Computed values

[DFT-LDA] SrMgPd₂Zn₂ (P-3m1): computed band gap = 0.00 eV
[r²SCAN] K₂SbO₃F (I4mm): computed band gap = 1.81 eV
[HSE] Mg₂La₂Cu₂Si₃Ge (C2): computed band gap = 0.00 eV
[DSH] KNaAsH (P3m1): computed band gap = 1.96 eV